| Crystal | System | Method | ΔM_tot per vacancy [μ_B] |
|---|---|---|---|
| double perovskite Sr₂InReO₆ | neutral oxygen vacancy defect | DFT (r2SCAN) | 0.00 |